First-principles data

formula	symmetry	case	functional	remark	result
Zr₂AuGa	Cmmm, orthorhombic	-	LDA	doubtful: it includes the strain energy of another functional's geometry	formation energy -0.57 eV/atom
HfTi₂O₆	P-31m, trigonal	-	r²SCAN	-	calculated band gap 3.09 eV
AlInGa2N2As2	Pm	+4.5% biaxial strain in the (001) plane, other dimensions held	PBEsol	-	density of states within about 0.2 eV of the Fermi level 0.030 states/eV per atom; energy relative to the unstrained cell 49.04 meV/atom; mean in-plane stress, positive in tension 9.209 GPa
PdNiSi	P4/nmm, tetragonal	-	PBEsol	-	formation energy -0.73 eV/atom
LaPtNi	Imma, orthorhombic	-	PBEsol	-	bulk modulus 141 GPa
Bi₂O₂S	P-3m1, trigonal	-	MACE-MPA-0 (machine-learned potential)	-	formation energy -1.09 eV/atom
CsPb2F5	I4/mmm	+0.8% uniaxial strain along [100]	PBEsol	-	lowest optical phonon at the zone centre (negative if imaginary) 45.55 cm⁻¹; mean electronic relative permittivity 3.335; long-wavelength refractive index (mean over directions) 1.826
NbWMo2	P4/mmm	-	r²SCAN	-	bulk modulus 261 GPa
PbZnBr₂I₂	C2/m, monoclinic	-	HSE06+D3(BJ)	doubtful	mean electron effective mass 0.60 m_e
BeZnSeTe	R3m, rhombohedral	uniaxially strained by +3% along [1-100]	r²SCAN	-	energy relative to the unstrained cell 5.783 meV/atom; uniaxial stress, positive in tension 2.726 GPa
Pd₅Si	R32, rhombohedral	-	r²SCAN	-	volume 14.4 Å³/atom
Zr₂Ti₂Ru	R-3m, rhombohedral	-	MACE-MPA-0 (machine-learned potential)	without LO-TO splitting	highest zone-center phonon frequency 189 cm-1
ordered Mg₀.₅Hg₀.₅Se	P-4m2, tetragonal	(001) plane strained biaxially by +3.6%, remaining dimensions unchanged	WC	-	lowest optical phonon at the zone centre (negative if imaginary) 44.80 cm⁻¹
CaSb₂ZrO₆	R3, rhombohedral	-	TM	doubtful	hole mass (harmonic mean over directions) 9.263 m_e
NbVSi	P4/nmm, tetragonal	-	r²SCAN	-	volume 14.7 Å³/atom
MnCo₂Ge	Fm-3m, cubic	-4.5% isotropic strain within the (001) plane	PET-OMat-S (machine-learned potential)	without LO-TO splitting	highest zone-center phonon frequency 278 cm-1